With r2SCAN meta-GGA, we obtain for migration of the beryllium interstitial in SiO2 (α-quartz, 2+ charge state) (remark: this method missed its lab check) a migration barrier (along [0 0 1]) of 0.49 eV.
With r2SCAN meta-GGA, we obtain for the (116) surface plane of In2Zr [I41/amd, #141] (outermost layer In2Zr, subsurface In2Zr) an outer atoms move out from slab middle (Zr) of -0.18 Å.